Simulation summary

With r2SCAN and r2SCAN+rVV10, we obtain for Cs2PoBr6 (Fm-3m, No. 225) a highest longitudinal-optic (LO) polar mode frequency of 200 cm^-1.